Formula & Case & Method & Remark & ⁷¹Ga C_Q [MHz] \\
\hline
Ga$_{2}$O$_{3}$ (amorphous) & Ga atom (bonded to 4 O at 1.85 to 1.88 Å) (the higher in coupling of 2 such), no defects, quench #4 & r2SCAN with semicore states & such values missed their lab check; a learned potential made the glass & 38.7 \\